Simulation summary

crystal; symmetry; case; functional; result
Ge5Si; P3m1, #156; (11-20) facet, H-terminated 4.0 Å slab; PBE; CBM depth below vacuum 3.09 eV
TiNb3Ru6Al2; P-3m1, #164; (10-10) facet, 11.3 Å thick film; PET-OMat-S (machine-learned potential); specific surface energy 2.46 J/m^2
ZrTiSi2; Pmn21, #31; (010) facet, 13.4 Å thick film; PBEsol; work function Φ 2.66 eV
NbWS2Se2; P3m1, #156; arsenic substituting for sulfur (next to 3 Nb), 1 out of 8; optB88-vdW; near-Fermi-level density of states (DOS, window half-width ≈ 0.4 eV) 0.421 states/eV per atom